First-principles data

Task: estimate the DFT-PBEsol result for Nb4VIr5 (P4/mmm).
Answer: formation energy per atom -0.53 eV/atom